We ran DFT-LDA on cubic Co₇Pt (Fm3̄m) (ε_biax = +3% in the (001) plane) and found that its calculated band gap is 0.00 eV.
We ran GGA-PBEsol on orthorhombic Co₆Mg₃Al₂Si (Immm) (under 3 GPa) and found that its calculated band gap is 0.00 eV.